Simulation summary

With GW (G₀W₀@PBE), we obtain for Mo2S2SeTe (P3m1) ((0001) plane strained biaxially by -3%, remaining dimensions unchanged) a computed bandgap energy of 1.06 eV.

With AK13, we obtain for Zn3In3Si2TaO14 (P321) an electron effective mass m* of 0.44 m_0.

Calculations on Cd7HgS6Se2 (P3m1) with SCAN yield an enthalpy of formation of -0.70 eV/atom.

Calculations on SnNb2Ba3O9 (P-3m1) ((10-10) plane strained biaxially by +2%, remaining dimensions unchanged) with r2SCAN yield a computed bandgap energy of 0.00 eV.

With PET-OMat-S (machine-learned potential), we obtain for Sc2ZnGeN4 (I-42m) (cell parameters taken from ZnGa2GeN4) a Voigt–Reuss–Hill shear modulus of 36.20 GPa, an isotropic Young's modulus in the Voigt–Reuss–Hill (VRH) scheme of 103.1 GPa, a C11 of 256.6 GPa, a C12 of 218.5 GPa, a C13 of 208.0 GPa and a C33 of 260.2 GPa.

Calculations on InCdSb (R3m) with r2SCAN yield a density of 6.830 g/cm^3, an average nearest-neighbor distance of 3.012 angstrom, a cell length a of 4.498 angstrom, a lattice constant c of 29.06 angstrom and a Cd-site bond length averaged over the 6 nearest neighbours of 3.062 angstrom.

With PET-OMat-S (machine-learned potential), we obtain for SnBa5S6 (C2/m) ((100) plane strained biaxially by +3%) a strain energy Es of 11.74 meV per atom and a direction-averaged in-plane stress σip (positive for tension) of 1.925 GPa.

Calculations on Pd5Co (Cmmm) (5 GPa) with r2SCAN yield a maximum first-shell Co–neighbour separation r_max of 2.710 angstrom and a ΔV/V0 of -2.523 %.